Simulation summary

We ran rev-vdW-DF2 on adsorbed H2O + adsorbed I → adsorbed HI + adsorbed OH on Ru/Si-terminated CsCl-type RuSi(110) (remark: not checked against measurements) and found that its reaction energy for separately adsorbed reactants and products is 1.07 eV.